Simulation summary

Rh2CoGa (space group Fm-3m), (331) surface | DFT-r2SCAN | work function: 4.68 eV
InLaN<sub>5</sub>Sc<sub>3</sub> (space group C2/m, no. 12) | DFT-r2SCAN | magnetic moment: 0.00 μB/atom
LiBa3Sc2InAs2O5 (space group I-4m2) | DFT-r2SCAN | density: 5.49 g/cm³ | energy above competing phases: -17 meV/atom | cohesive energy: 5.32 eV/atom
Au2SbO3 (space group P-31m) | r2SCAN+rVV10 | volume: 15.0 Å³/atom
N<sub>4</sub>W<sub>2</sub>Zr (space group P-31m, no. 162) | r2SCAN+rVV10 | calculated band gap: 0.00 eV
HfO<sub>5</sub>Sr<sub>3</sub> (space group Pnma, no. 62) | DFT-r2SCAN | calculated least direct gap: 4.25 eV
cubic boron monoarsenide (space group F-43m, no. 216) | diffusion Monte Carlo on cohesion (with LDA's fixed nodes, against r2SCAN+rVV10) | correction by diffusion Monte Carlo to the cohesive energy: -0.16 eV per atom
HgMoSe<sub>6</sub>Th (space group P1, no. 1) | r2SCAN+rVV10 | density: 6.76 g/cm³